Relaxed structures from a DFT study of interstitial N at the threading edge (a-type) dislocation in GaN (P63mc)

They can include metastable forms and reference structures, such as a clean host or a free molecule. Learned potentials proposed many of the starting structures, and made any amorphous part.

The defect in the dipole's cell (Ga340N341, charge +2, net moment 1 μB), relaxed in r2SCAN:
681
Lattice="27.1075 0 -0.0001 1.6682 27.6389 -0.0003 0 0 10.3674" pbc="T T T"
Ga 19.447 0.178 0.004
Ga 22.806 0.186 0.006
Ga 16.047 0.336 0.002
Ga 26.214 0.357 0.008
Ga 2.515 0.545 0.005
Ga 12.65 0.539 0
Ga 5.909 0.702 0.002
Ga 9.266 0.703 0.001
Ga 21.13 2.892 0
Ga 24.452 2.943 0.001
Ga 0.718 3.093 0.001
Ga 4.136 3.292 0
Ga 7.597 3.469 0
Ga 22.709 11.157 -0.001
Ga 25.768 11.246 0
Ga 24.225 13.965 0.002
Ga 27.22 14.176 0
Ga 22.701 16.646 0.005
Ga 25.672 16.888 0.007
Ga 1.533 17.16 0.005
Ga 4.565 17.335 0.001
Ga 24.074 19.582 0.023
Ga 26.998 19.872 0.018
Ga 2.949 20.05 0.009
Ga 6.064 20.15 0.002
Ga 9.196 20.168 -0.001
Ga 24.858 22.468 0.024
Ga 28.198 22.696 0.012
Ga 4.361 22.841 0.005
Ga 7.605 22.91 0.001
Ga 22.821 25.034 0.019
Ga 19.283 25.212 0.005
Ga 26.284 25.252 0.018
Ga 2.577 25.448 0.01
Ga 15.89 25.417 -0.001
Ga 5.93 25.591 0.004
Ga 9.242 25.638 0.001
Ga 12.549 25.576 -0.001
N 21.279 19.845 1.83
N 21.16 8.389 1.946
N 24.291 8.415 1.947
N 18.037 8.452 1.945
N 27.402 8.534 1.945
N 14.95 8.595 1.942
N 3.333 8.748 1.936
N 11.935 8.803 1.93
N 6.159 9.153 1.886
N 9.118 9.191 1.88
N 19.648 11.213 1.939
N 22.704 11.182 1.94
N 25.752 11.273 1.94
N 16.622 11.358 1.938
N 1.651 11.474 1.937
N 13.627 11.552 1.933
N 4.585 11.782 1.92
N 10.693 11.827 1.916
N 7.635 11.925 1.912
N 21.186 13.971 1.931
N 24.2 14.012 1.935
N 18.198 14.123 1.935
N 27.193 14.204 1.938
N 15.208 14.312 1.935
N 3.054 14.47 1.934
N 12.231 14.529 1.93
N 6.097 14.63 1.929
N 9.181 14.648 1.927
N 22.671 16.744 1.924
N 19.764 16.886 1.928
N 25.648 16.917 1.939
N 16.777 17.067 1.935
N 1.51 17.184 1.944
N 13.781 17.262 1.937
N 4.553 17.351 1.94
N 7.639 17.416 1.937
N 10.729 17.385 1.936
N 24.068 19.596 1.941
N 18.4 19.79 1.935
N 15.4 19.988 1.94
N 2.947 20.059 1.95
N 12.321 20.115 1.942
N 6.064 20.153 1.946
N 9.199 20.172 1.944
N 20.689 22.136 1.907
N 17.32 22.618 1.945
N 19.447 0.129 1.973
N 22.79 0.141 1.976
N 16.071 0.273 1.967
N 26.205 0.317 1.971
N 2.51 0.508 1.968
N 12.663 0.498 1.965
N 5.909 0.677 1.971
N 9.271 0.678 1.97
N 17.821 2.914 1.962
N 21.126 2.864 1.964
N 24.443 2.911 1.965
N 0.714 3.058 1.965
N 14.469 3.06 1.962
N 4.134 3.255 1.968
N 11.059 3.271 1.966
N 7.599 3.455 1.981
N 19.518 5.626 1.956
N 22.765 5.616 1.956
N 16.259 5.714 1.956
N 26.038 5.686 1.958
N 2.259 5.843 1.962
N 12.95 5.878 1.958
N 5.681 6.112 1.972
N 9.536 6.155 1.968
N 26.992 19.889 1.954
N 24.922 22.471 1.975
N 28.214 22.685 1.965
N 4.365 22.829 1.959
N 14.071 22.791 1.951
N 7.607 22.899 1.955
N 10.84 22.886 1.953
N 22.788 24.96 1.993
N 19.349 25.085 1.971
N 26.276 25.214 1.982
N 2.574 25.416 1.969
N 15.913 25.374 1.962
N 5.929 25.567 1.965
N 9.245 25.618 1.963
N 12.559 25.551 1.961
N 21.593 21.134 2.239
Ga 19.464 2.005 2.594
Ga 22.791 2.011 2.595
Ga 16.112 2.138 2.59
Ga 26.167 2.159 2.597
Ga 2.465 2.346 2.598
Ga 12.716 2.345 2.593
Ga 5.895 2.534 2.599
Ga 9.297 2.539 2.597
Ga 21.138 4.717 2.591
Ga 17.867 4.768 2.589
Ga 24.417 4.76 2.592
Ga 0.633 4.895 2.593
Ga 14.562 4.906 2.587
Ga 4.025 5.089 2.598
Ga 11.176 5.113 2.592
Ga 7.587 5.319 2.633
Ga 19.578 7.471 2.59
Ga 22.735 7.459 2.591
Ga 25.89 7.526 2.592
Ga 16.441 7.557 2.589
Ga 1.903 7.666 2.593
Ga 13.348 7.704 2.588
Ga 4.932 7.876 2.592
Ga 10.343 7.913 2.587
Ga 21.168 10.221 2.591
Ga 24.258 10.248 2.592
Ga 18.09 10.288 2.59
Ga 15.054 10.437 2.587
Ga 27.322 10.37 2.591
Ga 3.225 10.584 2.587
Ga 12.059 10.641 2.582
Ga 6.144 10.945 2.583
Ga 9.142 10.975 2.58
Ga 19.65 13.032 2.59
Ga 22.709 12.998 2.592
Ga 25.758 13.098 2.591
Ga 16.637 13.192 2.586
Ga 1.653 13.308 2.588
Ga 13.646 13.389 2.583
Ga 4.618 13.591 2.587
Ga 10.674 13.633 2.584
Ga 7.643 13.72 2.585
Ga 21.184 15.761 2.598
Ga 24.228 15.815 2.592
Ga 18.192 15.942 2.584
Ga 27.218 16.028 2.594
Ga 15.208 16.143 2.586
Ga 3.082 16.293 2.592
Ga 6.113 16.444 2.589
Ga 12.215 16.35 2.586
Ga 9.175 16.462 2.587
Ga 22.693 18.509 2.587
Ga 19.757 18.67 2.598
Ga 25.633 18.724 2.609
Ga 16.812 18.886 2.595
Ga 1.477 19.013 2.601
Ga 13.81 19.09 2.588
Ga 4.534 19.175 2.594
Ga 7.635 19.241 2.59
Ga 10.74 19.211 2.588
Ga 18.772 21.556 2.594
Ga 26.679 21.695 2.609
Ga 15.613 21.807 2.585
Ga 2.787 21.881 2.596
Ga 12.417 21.944 2.587
Ga 6.007 21.982 2.591
Ga 9.216 22.003 2.588
Ga 21.039 24.199 2.605
Ga 24.64 24.282 2.625
Ga 17.531 24.443 2.595
Ga 28.048 24.506 2.604
Ga 14.178 24.625 2.589
Ga 4.291 24.66 2.596
Ga 7.597 24.735 2.592
Ga 10.879 24.724 2.59
Ga 22.79 26.886 2.604
Ga 19.395 26.994 2.588
Ga 26.216 27.058 2.603
Ga 2.52 27.25 2.599
Ga 15.976 27.219 2.592
Ga 5.91 27.41 2.596
Ga 12.594 27.399 2.592
Ga 9.255 27.466 2.593
Ga 7.649 8.442 2.712
Ga 23.627 21.287 2.743
N 21.139 4.728 4.549
N 17.871 4.779 4.548
N 24.415 4.775 4.55
N 14.569 4.925 4.547
N 19.581 7.469 4.538
N 22.733 7.46 4.539
N 25.882 7.525 4.537
N 16.452 7.551 4.534
N 1.886 7.658 4.531
N 13.371 7.691 4.527
N 4.901 7.851 4.52
N 10.383 7.884 4.515
N 7.656 8.146 4.505
N 21.167 10.214 4.533
N 24.261 10.239 4.533
N 18.086 10.275 4.531
N 15.05 10.417 4.528
N 27.33 10.354 4.531
N 3.236 10.566 4.526
N 12.055 10.622 4.521
N 6.162 10.901 4.501
N 9.131 10.935 4.497
N 19.641 13.018 4.527
N 22.712 12.987 4.528
N 25.774 13.077 4.528
N 16.624 13.17 4.526
N 1.672 13.288 4.529
N 13.634 13.371 4.525
N 4.637 13.568 4.519
N 10.662 13.612 4.516
N 7.646 13.7 4.512
N 21.179 15.745 4.521
N 24.245 15.787 4.519
N 18.177 15.916 4.518
N 27.231 16.01 4.532
N 15.207 16.132 4.528
N 3.095 16.275 4.531
N 12.21 16.335 4.526
N 6.12 16.431 4.526
N 9.174 16.449 4.524
N 22.688 18.461 4.485
N 19.795 18.641 4.502
N 25.621 18.708 4.536
N 16.858 18.891 4.532
N 1.473 18.999 4.543
N 13.827 19.081 4.533
N 4.534 19.168 4.538
N 7.637 19.235 4.535
N 10.746 19.203 4.534
N 18.906 21.599 4.533
N 15.655 21.808 4.543
N 12.434 21.945 4.544
N 6.005 21.988 4.548
N 9.222 22.007 4.545
N 19.464 2.019 4.558
N 22.792 2.028 4.56
N 16.11 2.167 4.552
N 26.166 2.188 4.558
N 2.464 2.378 4.56
N 12.718 2.372 4.556
N 5.897 2.557 4.568
N 9.298 2.559 4.566
N 0.627 4.917 4.551
N 4.021 5.116 4.559
N 11.184 5.136 4.555
N 7.596 5.329 4.591
N 23.513 21.323 4.616
N 26.654 21.702 4.57
N 2.778 21.887 4.554
N 20.999 24.194 4.55
N 24.614 24.308 4.591
N 17.545 24.461 4.558
N 28.034 24.53 4.568
N 14.19 24.637 4.552
N 4.287 24.68 4.559
N 10.885 24.736 4.552
N 7.598 24.751 4.554
N 22.785 26.889 4.575
N 19.385 27.037 4.552
N 26.211 27.087 4.567
N 15.979 27.246 4.555
N 2.517 27.281 4.562
N 5.911 27.435 4.561
N 12.597 27.419 4.557
N 9.257 27.485 4.559
Ga 19.448 0.177 5.19
Ga 22.808 0.186 5.192
Ga 16.045 0.34 5.185
Ga 26.216 0.36 5.192
Ga 2.516 0.546 5.189
Ga 12.649 0.539 5.184
Ga 5.91 0.702 5.186
Ga 9.267 0.703 5.184
Ga 17.817 2.946 5.182
Ga 21.13 2.893 5.183
Ga 24.452 2.943 5.184
Ga 0.719 3.094 5.185
Ga 14.459 3.101 5.179
Ga 4.136 3.292 5.184
Ga 11.053 3.311 5.179
Ga 7.597 3.469 5.183
Ga 19.52 5.637 5.178
Ga 22.768 5.628 5.18
Ga 16.261 5.726 5.174
Ga 26.038 5.7 5.178
Ga 2.256 5.858 5.174
Ga 12.951 5.893 5.168
Ga 5.682 6.14 5.17
Ga 9.525 6.189 5.164
Ga 18.037 8.439 5.179
Ga 21.16 8.38 5.181
Ga 24.293 8.406 5.181
Ga 27.403 8.52 5.181
Ga 14.953 8.576 5.177
Ga 3.33 8.727 5.179
Ga 11.943 8.78 5.174
Ga 6.197 9.096 5.157
Ga 9.091 9.136 5.152
Ga 19.641 11.187 5.182
Ga 22.71 11.158 5.183
Ga 25.768 11.247 5.183
Ga 16.608 11.327 5.178
Ga 1.668 11.449 5.179
Ga 13.615 11.525 5.175
Ga 4.611 11.751 5.173
Ga 10.673 11.797 5.17
Ga 7.638 11.899 5.169
Ga 21.184 13.925 5.187
Ga 24.225 13.967 5.185
Ga 18.172 14.073 5.18
Ga 27.22 14.175 5.183
Ga 15.187 14.282 5.178
Ga 3.081 14.443 5.18
Ga 12.209 14.503 5.176
Ga 6.109 14.611 5.177
Ga 9.174 14.629 5.175
Ga 22.71 16.657 5.183
Ga 19.723 16.779 5.187
Ga 25.675 16.889 5.192
Ga 16.757 17.038 5.186
Ga 1.534 17.159 5.188
Ga 13.762 17.238 5.181
Ga 4.566 17.334 5.184
Ga 7.641 17.404 5.18
Ga 10.719 17.37 5.18
Ga 24.073 19.603 5.189
Ga 18.422 19.781 5.199
Ga 26.998 19.873 5.197
Ga 15.399 19.971 5.187
Ga 2.951 20.05 5.191
Ga 6.066 20.15 5.185
Ga 12.318 20.106 5.183
Ga 9.198 20.168 5.183
Ga 24.911 22.469 5.213
Ga 17.299 22.643 5.198
Ga 28.217 22.698 5.193
Ga 4.368 22.842 5.189
Ga 14.066 22.801 5.184
Ga 7.608 22.91 5.185
Ga 10.837 22.895 5.183
Ga 22.826 25.026 5.213
Ga 19.278 25.228 5.2
Ga 26.29 25.257 5.204
Ga 15.888 25.419 5.188
Ga 2.581 25.45 5.194
Ga 5.932 25.592 5.188
Ga 9.243 25.638 5.185
Ga 12.549 25.576 5.184
Ga 20.452 22.528 5.325
Ga 21.307 19.32 5.379
N 16.052 0.308 7.149
N 12.658 0.503 7.148
N 17.818 2.921 7.147
N 21.128 2.87 7.147
N 24.444 2.912 7.149
N 0.714 3.058 7.148
N 14.461 3.072 7.144
N 11.056 3.274 7.149
N 19.518 5.628 7.139
N 22.767 5.617 7.14
N 16.257 5.716 7.139
N 26.039 5.685 7.142
N 2.26 5.842 7.145
N 12.946 5.882 7.141
N 18.036 8.45 7.128
N 21.16 8.387 7.13
N 24.292 8.412 7.13
N 27.404 8.531 7.128
N 14.948 8.593 7.125
N 3.334 8.747 7.119
N 11.933 8.805 7.113
N 6.16 9.153 7.07
N 9.117 9.192 7.064
N 19.646 11.206 7.122
N 22.706 11.174 7.123
N 25.757 11.263 7.123
N 16.617 11.35 7.121
N 1.653 11.471 7.12
N 13.625 11.552 7.117
N 4.586 11.781 7.104
N 10.692 11.828 7.099
N 7.634 11.925 7.096
N 21.185 13.951 7.116
N 24.213 13.985 7.117
N 18.184 14.1 7.118
N 27.198 14.198 7.122
N 15.205 14.312 7.119
N 3.056 14.469 7.118
N 12.228 14.529 7.113
N 6.097 14.63 7.112
N 9.181 14.648 7.111
N 22.704 16.674 7.101
N 19.726 16.818 7.112
N 25.658 16.902 7.125
N 16.772 17.069 7.124
N 1.515 17.183 7.128
N 13.776 17.262 7.12
N 4.555 17.351 7.123
N 7.64 17.417 7.121
N 10.727 17.385 7.12
N 24.089 19.553 7.111
N 18.406 19.808 7.118
N 27.003 19.888 7.137
N 15.395 19.989 7.125
N 2.952 20.06 7.133
N 12.319 20.115 7.126
N 6.065 20.154 7.13
N 9.199 20.173 7.128
N 17.307 22.618 7.142
N 4.366 22.829 7.143
N 14.068 22.791 7.137
N 7.608 22.9 7.139
N 10.839 22.886 7.137
N 15.902 25.384 7.147
N 5.928 25.567 7.149
N 9.244 25.618 7.147
N 12.556 25.553 7.145
N 19.443 0.148 7.158
N 22.79 0.147 7.161
N 26.204 0.316 7.155
N 2.51 0.508 7.152
N 5.909 0.677 7.154
N 9.27 0.679 7.153
N 4.134 3.255 7.152
N 7.598 3.456 7.164
N 5.681 6.112 7.156
N 9.534 6.157 7.152
N 21.297 19.539 7.185
N 20.522 22.449 7.159
N 24.936 22.472 7.177
N 28.22 22.687 7.15
N 22.774 24.982 7.183
N 19.296 25.199 7.159
N 26.27 25.213 7.168
N 2.573 25.416 7.154
Ga 18.886 21.603 7.728
Ga 19.465 2.015 7.776
Ga 22.792 2.014 7.778
Ga 16.103 2.156 7.775
Ga 26.167 2.158 7.78
Ga 2.465 2.346 7.782
Ga 12.713 2.35 7.776
Ga 5.895 2.534 7.783
Ga 9.296 2.54 7.781
Ga 21.139 4.72 7.775
Ga 17.866 4.772 7.773
Ga 24.418 4.76 7.775
Ga 0.633 4.894 7.776
Ga 14.558 4.913 7.771
Ga 4.025 5.088 7.781
Ga 11.174 5.115 7.776
Ga 7.587 5.319 7.817
Ga 19.578 7.471 7.774
Ga 22.736 7.459 7.775
Ga 25.891 7.524 7.776
Ga 16.44 7.557 7.773
Ga 1.904 7.664 7.777
Ga 13.345 7.706 7.772
Ga 4.932 7.875 7.776
Ga 10.342 7.913 7.77
Ga 21.168 10.218 7.775
Ga 24.26 10.243 7.776
Ga 18.088 10.285 7.773
Ga 15.051 10.434 7.771
Ga 27.326 10.365 7.775
Ga 3.227 10.583 7.77
Ga 12.058 10.642 7.765
Ga 6.144 10.945 7.767
Ga 9.142 10.975 7.764
Ga 19.646 13.024 7.773
Ga 22.711 12.989 7.774
Ga 25.767 13.084 7.775
Ga 16.629 13.181 7.77
Ga 1.658 13.304 7.772
Ga 13.643 13.39 7.766
Ga 4.62 13.591 7.771
Ga 10.673 13.633 7.768
Ga 7.643 13.72 7.768
Ga 21.182 15.75 7.768
Ga 24.243 15.784 7.777
Ga 18.176 15.918 7.771
Ga 27.227 16.021 7.778
Ga 15.205 16.147 7.768
Ga 3.086 16.291 7.776
Ga 6.114 16.444 7.773
Ga 12.213 16.35 7.77
Ga 9.174 16.462 7.771
Ga 22.7 18.447 7.771
Ga 19.769 18.635 7.758
Ga 25.653 18.707 7.789
Ga 16.831 18.905 7.767
Ga 1.485 19.012 7.783
Ga 13.812 19.091 7.77
Ga 4.537 19.175 7.777
Ga 7.636 19.241 7.773
Ga 10.739 19.211 7.771
Ga 26.695 21.692 7.795
Ga 15.626 21.811 7.763
Ga 2.79 21.881 7.781
Ga 12.418 21.944 7.769
Ga 6.007 21.982 7.775
Ga 9.216 22.003 7.772
Ga 20.967 24.206 7.759
Ga 24.615 24.287 7.803
Ga 17.533 24.452 7.762
Ga 28.043 24.508 7.787
Ga 14.177 24.626 7.771
Ga 4.291 24.66 7.779
Ga 7.596 24.736 7.776
Ga 10.879 24.724 7.773
Ga 22.783 26.889 7.78
Ga 19.374 27.039 7.776
Ga 26.212 27.057 7.785
Ga 2.519 27.25 7.783
Ga 15.972 27.228 7.774
Ga 5.91 27.41 7.779
Ga 12.592 27.4 7.775
Ga 9.254 27.466 7.777
Ga 7.649 8.441 7.896
Ga 23.694 21.221 7.885
N 19.464 2.02 9.743
N 22.792 2.028 9.744
N 16.11 2.166 9.739
N 26.165 2.186 9.741
N 2.463 2.377 9.744
N 12.718 2.372 9.741
N 21.139 4.728 9.733
N 17.871 4.779 9.732
N 24.415 4.775 9.734
N 0.626 4.916 9.734
N 14.569 4.925 9.731
N 4.02 5.116 9.743
N 11.184 5.136 9.739
N 19.581 7.469 9.722
N 22.733 7.459 9.723
N 25.882 7.525 9.721
N 16.451 7.55 9.718
N 1.886 7.657 9.715
N 13.371 7.691 9.711
N 4.901 7.851 9.704
N 10.383 7.884 9.698
N 7.656 8.146 9.689
N 21.167 10.213 9.717
N 24.261 10.238 9.717
N 18.086 10.274 9.715
N 15.05 10.417 9.713
N 27.33 10.354 9.715
N 3.236 10.566 9.709
N 12.054 10.622 9.705
N 6.162 10.901 9.685
N 9.131 10.935 9.681
N 19.639 13.017 9.711
N 22.712 12.985 9.713
N 25.775 13.076 9.714
N 16.624 13.17 9.712
N 1.672 13.288 9.713
N 13.634 13.37 9.709
N 4.636 13.568 9.703
N 10.662 13.612 9.7
N 7.646 13.7 9.696
N 21.177 15.742 9.702
N 24.243 15.783 9.711
N 18.18 15.917 9.712
N 27.23 16.012 9.716
N 15.204 16.13 9.712
N 3.094 16.275 9.715
N 12.208 16.335 9.71
N 6.119 16.431 9.71
N 9.173 16.449 9.708
N 22.718 18.43 9.699
N 19.77 18.629 9.7
N 25.622 18.715 9.721
N 16.846 18.889 9.713
N 1.47 19.001 9.726
N 13.822 19.08 9.717
N 4.532 19.168 9.722
N 7.636 19.235 9.719
N 10.743 19.203 9.717
N 23.39 21.296 9.748
N 18.885 21.582 9.717
N 15.652 21.807 9.729
N 2.763 21.886 9.74
N 12.433 21.945 9.728
N 6 21.988 9.732
N 9.22 22.007 9.729
N 17.547 24.461 9.738
N 14.19 24.638 9.736
N 4.284 24.679 9.742
N 10.885 24.736 9.736
N 7.597 24.75 9.737
N 15.98 27.246 9.74
N 2.515 27.278 9.746
N 5.91 27.434 9.744
N 12.597 27.419 9.741
N 9.257 27.485 9.743
N 5.897 2.556 9.752
N 9.298 2.558 9.75
N 7.596 5.328 9.775
N 26.611 21.696 9.756
N 20.989 24.205 9.764
N 24.593 24.301 9.77
N 28.026 24.525 9.751
N 22.782 26.892 9.758
N 19.385 27.034 9.75
N 26.207 27.082 9.751
Ga 9.525 6.189 10.348
Ga 6.197 9.096 10.341
Ga 9.091 9.136 10.336
Ga 21.322 19.49 10.251
Ga 20.504 22.453 10.277
Ga 17.817 2.946 10.365
Ga 14.46 3.099 10.364
Ga 11.053 3.31 10.363
Ga 19.52 5.637 10.362
Ga 22.768 5.628 10.364
Ga 16.261 5.725 10.358
Ga 26.038 5.7 10.362
Ga 2.255 5.858 10.358
Ga 12.952 5.892 10.352
Ga 5.682 6.139 10.354
Ga 18.037 8.439 10.363
Ga 21.16 8.38 10.364
Ga 24.293 8.406 10.365
Ga 27.403 8.52 10.365
Ga 14.953 8.576 10.361
Ga 3.329 8.727 10.363
Ga 11.943 8.78 10.358
Ga 19.641 11.186 10.365
Ga 16.608 11.327 10.362
Ga 1.667 11.449 10.363
Ga 13.615 11.524 10.358
Ga 4.611 11.751 10.357
Ga 10.673 11.797 10.354
Ga 7.637 11.899 10.352
Ga 21.182 13.925 10.366
Ga 18.174 14.075 10.363
Ga 15.186 14.281 10.36
Ga 3.08 14.444 10.364
Ga 12.209 14.503 10.36
Ga 6.108 14.611 10.361
Ga 9.174 14.629 10.359
Ga 19.733 16.791 10.362
Ga 16.755 17.037 10.361
Ga 13.76 17.237 10.364
Ga 7.64 17.404 10.364
Ga 10.718 17.37 10.363
Ga 18.405 19.771 10.366
Ga 15.393 19.97 10.365
Ga 12.315 20.106 10.365
Ga 17.296 22.645 10.355
Ga 14.065 22.802 10.364
Ga 10.836 22.896 10.366
